DFT results

Formula  Symmetry  Functional  Remark  Electron band mass [m_0]
PdBaCl6  R-3m  r2SCAN+D3(BJ)  doubtful  0.48